Calculated properties

| Crystal | Case | Functional | Remark | Result |
|---|---|---|---|---|
| F atom transfer from adsorbed SiHF3 to the Si-terminated Mo3Si(110) surface, leaving SiHF2* | - | r2SCAN+rVV10//rev-vdW-DF2 | the same calculation in rev-vdW-DF2 missed its lab check | forward activation barrier from the adsorbed reactant 0.90 eV; saddle-point energy with respect to the gaseous reactant -0.02 eV |
| P21/c-phase Hf0.5Zr0.5O2 with 3.12% of cation sites Al, 3.12% of cation sites Y and 1.56% of O sites vacant to compensate charge | cell and ions relaxed to zero stress, single Hf15Zr15AlYO63 SQS cell | HSE06 on r2SCAN+rVV10 geometries | not checked against measurements | computed band-gap energy (counting any defect levels) 5.40 eV |
| CCHCCHCO adsorbed on Co(0001) | - | rev-vdW-DF2 | this method missed its lab check | E_form (ref. CH4(g), H2O(g), H2(g)) 6.21 eV |
| amorphous In-Ga-Zn oxide (In:Ga:Zn = 1:1:2) | O atom (bonded to 3 In and 1 Ga; 2.74 Å from the defect) at an O vacancy holding two H (charge 0; as two H on metals; the missing O was bonded to 3 In and 1 Zn; nearest metals In at 2.1 Å, Zn at 2.3 Å, In at 2.5 Å, In at 2.6 Å and Zn at 3.4 Å) | LAK on r2SCAN geometries | such values missed their lab check; a learned potential made the glass; includes a lasting rearrangement of the glass | ¹⁷O quadrupole coupling constant (C_Q) 2.28 MHz |
| clean (110) surface of molybdenum | Cl atom (bonded to Si, and to Mo of the surface) of intact adsorbed SiMe3Cl, surface coverage 0.89 nm⁻² | RPBE ΔSCF on r2SCAN+rVV10 geometries | its lab check passed, but had no case like this; at best metastable, as a reacted form is lower | Fermi-referenced Cl 2p3/2 XPS binding energy calibrated to a single measured peak 200.06 eV |
| NH2/H-terminated AlN(10-10) (one NH2 on each surface Al, one H on each surface N) | band of the Al-N stretch of NH bonded to Al and Hf (mixed with the Hf-N stretch of NH bonded to Al and Hf; wag of NH2 bonded to Al and Hf; one mode per cell) at the reacting site after the step N-H* + HfCl4 → N-HfCl3* + HCl, A_cell = 0.9 nm² | r2SCAN+rVV10 | noisy force constants; the product may have lower forms | interatomic force constant along the bond axis, from the Cartesian Hessian 13.8 eV/Å²; participation of the named motion in the band 25 % |
| InGaZnO4 (amorphous, quench rate = 270 K/ps) | In atom (with a share of the trapped electrons; neighbours O at 2.06, 2.15 and 2.23 Å; nearest metal Ga at 2.57 Å; 3.79 Å from the defect) at interstitial H (charge -1; as a hydroxyl; nearest metals Zn at 2.6 Å, Zn at 2.7 Å, Zn at 2.8 Å, In at 2.9 Å and In at 3.3 Å) | LAK on r2SCAN geometries | such values missed their lab check, which had only other elements; a learned potential made the glass; metals trap two of the electrons, and in HSE06 such forms are almost never as stable as charge +1; includes a lasting rearrangement of the glass | ¹¹⁵In NMR quadrupolar coupling parameter C_Q -359 MHz; electric field gradient asymmetry parameter 0.32 |
| fluorinated β-Ga2O3 (010) surface with an F coverage of 11.6 nm⁻² | reaction Ga* + 3 F* + NMe3(g) → Ga vacancy + GaF3(NMe3)(g) at a top Ga atom (originally bonded to 3 F and 2 O), A = 1.37 nm² per surface cell | r2SCAN+rVV10 | not checked against measurements; the surface is metastable, as it has a lower form | overall energy of reaction per atom etched 2.94 eV |